DFT results

NbMo2ReTe8 [Pmm2], As substituting for Te (site 4 of 4), 1 in 32 | r2SCAN-L (remark: doubtful: it includes the strain energy of another functional's geometry) | energy of substitution: 0.79 eV
Li3Tl [Fm-3m], Ge substituting for Tl, 1 in 8 | DFT (PBEsol) | energy of substitution: -0.33 eV
TaNb$_{2}$MoC$_{2}$ [P3m1], point defect Mn$_{\mathrm{Ta}}$, 1 out of 4 | r2SCAN+rVV10 | energy of substitution: 1.38 eV
Ti$_{2}$S$_{3}$ [R$\bar{3}$], point defect Cl$_{\mathrm{S}}$, 1 out of 18 | PET-MAD-S 1.6 (machine-learned potential) | energy of substitution: 0.10 eV
Hf$_{4}$ZnGeC$_{2}$ [P$\bar{6}$m2], point defect Ta$_{\mathrm{Hf}}$ (site 2 of 2), 1 out of 16 | PET-MAD-S 1.6 (machine-learned potential) | energy of substitution: 0.34 eV
Mg2MnIr5B2 [P4/mbm], Cu substituting for Ir (4-fold site), 1 in 20 | SevenNet-0 (machine-learned potential) (remark: not the ground state) | energy of substitution: 0.51 eV
BaHgSnS$_{4}$ [Ama2], point defect Cs$_{\mathrm{Ba}}$, 1 out of 4 | hybrid DFT (HSE06) (remark: doubtful: a missing or small moment may come from starting with too little spin, or none) | energy of substitution: 4.32 eV
ordered YTe$_{0.5}$S$_{0.5}$ [P6$_{3}$/mmc], point defect N$_{\mathrm{S}}$, 1 out of 8 | DFT (r2SCAN) (remark: doubtful) | energy of substitution: 1.46 eV
Hf$_{2}$TiPd$_{4}$As$_{4}$ [P1], point defect Lu$_{\mathrm{Hf}}$ (15-fold site), 1 out of 6 | revTPSS (remark: doubtful: it includes the strain energy of another functional's geometry) | energy of substitution: -0.64 eV
A15 V3Pt [Pm-3n], Zr substituting for V, 1 in 24 | MACE-MPA-0 (machine-learned potential) | energy of substitution: 0.67 eV
Ti13Nb3 [Amm2], Hf substituting for Ti (site 1 of 7), 1 in 26 | PET-OMAD-S (machine-learned potential) (remark: doubtful: it relaxed to a cell whose proportions differ from the given one's by over 8%) | energy of substitution: 0.21 eV
Ti$_{3}$TaN [Pm$\bar{3}$m], point defect C$_{\mathrm{N}}$, 1 out of 8 | DFT (r2SCAN) | energy of substitution: 2.34 eV
Sn$_{2}$GeTe$_{4}$ [P$\bar{1}$], point defect Bi$_{\mathrm{Sn}}$, 1 out of 10 | DFT (r2SCAN) | energy of substitution: 0.05 eV
Zr$_{4}$CN$_{3}$ [P4/mmm], point defect S$_{\mathrm{C}}$, 1 out of 4 | hybrid DFT (HSE06) | energy of substitution: 0.56 eV
Ag$_{3}$SbTe$_{4}$ [C2/m], point defect Po$_{\mathrm{Te}}$ (next to 4 Ag and 2 Sb), 1 out of 12 | SCAN+rVV10 (remark: doubtful: it includes the strain energy of another functional's geometry) | energy of substitution: 0.17 eV
Sc$_{3}$VO$_{7}$ [C222$_{1}$], point defect Sn$_{\mathrm{V}}$, 1 out of 4 | hybrid DFT (HSE06) (remark: doubtful: it includes the strain energy of another functional's geometry) | energy of substitution: 5.60 eV
La$_{5}$Si$_{3}$O [Fmmm], point defect F$_{\mathrm{O}}$, 1 out of 4 | hybrid DFT (HSE06) | energy of substitution: 0.25 eV
tavorite VPO$_{4}$F, point defect Ti$_{\mathrm{V}}$, 1 out of 4 | DFT (r2SCAN) (remark: doubtful: it includes the strain energy of another functional's geometry) | energy of substitution: -2.47 eV
monoclinic Y$_{2}$O$_{3}$ [C2/m], point defect As$_{\mathrm{O}}$ (site 5 of 5), 1 out of 18 | hybrid DFT (HSE06) | energy of substitution: 7.53 eV
Ca$_{5}$Ge$_{3}$ [I4/mcm], point defect Si$_{\mathrm{Ge}}$ (8-fold site), 1 out of 12 | hybrid DFT (HSE06) | energy of substitution: 0.55 eV
Sc$_{8}$P$_{3}$S$_{4}$O [R$\bar{3}$m], point defect I$_{\mathrm{S}}$ (site 1 of 2), 1 out of 8 | r2SCAN+SOC (remark: doubtful: it includes the strain energy of another functional's geometry) | energy of substitution: 2.37 eV
Pb4SSe2Te [Cmmm], As substituting for Se, 1 in 8 | DFT (LDA) (remark: doubtful: it includes the strain energy of another functional's geometry) | energy of substitution: 1.39 eV
TaMo$_{3}$S$_{4}$Se$_{4}$, point defect Te$_{\mathrm{S}}$ (site 2 of 4) in a sheet, 1 out of 12 | MS-PBEl (remark: doubtful: it includes the strain energy of another functional's geometry) | energy of substitution: 0.87 eV
Mn2ZnC [R-3m], P substituting for C, 1 in 7 | DFT (r2SCAN) | energy of substitution: 1.07 eV
4H-SiC [P63mc], W substituting for Si (site 1 of 2), 1 in 16 | DFT (r2SCAN) | energy of substitution: 4.65 eV
Al$_{2}$C [P6$_{3}$/mmc], point defect Pb$_{\mathrm{Al}}$, 1 out of 36 | DFT (PBEsol) | energy of substitution: 2.86 eV
Sc8C3NS3 [R-3m], Hf substituting for Sc (6-fold site), 1 in 16 | DFT (r2SCAN) | energy of substitution: 0.04 eV
FeAl$_{6}$ [Cmcm], point defect Mn$_{\mathrm{Fe}}$, 1 out of 4 | optB86b-vdW (remark: doubtful: it includes the strain energy of another functional's geometry) | energy of substitution: 0.09 eV
δ-Al3Ni2 [P-3m1], As substituting for Al (11-fold site), 1 in 18 | DFT (r2SCAN) | energy of substitution: 0.64 eV
Y$_{2}$AuIn$_{8}$ [Cmmm], point defect La$_{\mathrm{Y}}$, 1 out of 6 | hybrid DFT (HSE06) (remark: doubtful: it includes the strain energy of another functional's geometry) | energy of substitution: -0.39 eV
Cd3Hg2Se2Te3 [Cm], Sb substituting for Te (next to 4 Cd), 1 in 9 | optB88-vdW | energy of substitution: 1.61 eV
L12 Fe$_{3}$Ge, point defect Li$_{\mathrm{Ge}}$, 1 out of 8 | r2SCAN+rVV10 | energy of substitution: 1.16 eV